Computed values

formula  case  functional  remark  result
amorphous Al<sub>2</sub>O<sub>3</sub> surface bearing 7.2 OH groups per nm²  reaction O-H* + Hf(OiPr)4 → O-Hf(OiPr)3* + iPrOH (Hf(OiPr)4 = tetraisopropoxohafnium), A = 2.22 nm² per cell  r2SCAN+rVV10  one patch of a glass that a learned potential made; the slab has a lower form  Bader charge of the reacting H atom at the transition state 0.63 e; Bader charge of the reacting Hf atom at the transition state 2.67 e
non-crystalline RuO<sub>2</sub> skin on Ru(0001) carrying 3.8 OH groups per nm² (native oxide of ruthenium, modelled)  reaction O-H* + HfCpCl3 → O-Hf(C5H5)Cl2* + HCl (HfCpCl3 = trichloro(cyclopentadienyl)hafnium), A = 1.57 nm² per cell  r2SCAN+rVV10  one patch of a glass that a learned potential made; other bonds change too  Bader charge of the reacting H atom at the transition state 0.43 e; Bader charge of the reacting Hf atom at the transition state 2.59 e; Bader charge of the reacting Cl atom at the transition state -0.41 e
amorphous HfO<sub>2</sub> surface bearing 6.7 OH groups per nm²  reaction O-H* + Mo(NtBu)2(NMe2)2 → O-Mo(NtBu)(NHtBu)(NMe2)2* (Mo(NtBu)2(NMe2)2 = bis(tert-butylimido)bis(dimethylamido)molybdenum), A = 2.39 nm² per cell  r2SCAN+rVV10  one patch of a glass that a learned potential made  Bader charge of the reacting H atom at the transition state 0.56 e; Bader charge of the reacting Mo atom at the transition state 2.35 e; Bader charge of the reacting N atom at the transition state -1.16 e
non-crystalline Si<sub>3</sub>N<sub>4</sub> with 4.3 surface NH<sub>2</sub> and 4.3 surface NH per square nanometer  reaction N-H* + Y(MeCp)3 → N-Y(MeCp)2* + MeCpH (Y(MeCp)3 = tris(methylcyclopentadienyl)yttrium), A = 1.16 nm² per cell  r2SCAN+rVV10  one patch of a glass that a learned potential made; the reference surface relaxed to a lower form; the slab has a lower form  Bader charge of the reacting H atom at the transition state 0.28 e; Bader charge of the reacting Y atom at the transition state 2.00 e
TiN(111), with a full layer of O in the places of the next N, and H on one O in three  reaction C6H11O* + H* → C6H12O at a full inhibitor layer of 3-hexyne (bound by hexyne + H* → C6H11*; 3.1 per nm²), 1.62 nm² cell  r2SCAN+rVV10  -  Bader charge of the reacting H atom at the transition state 0.62 e